Calculated properties

Calculations on Ba1 Mg2 O8 V2 (space group I4₁/acd) with r2SCAN yield a Fröhlich α (electrons) of 7.37 and an average ħω_LO of 47 meV.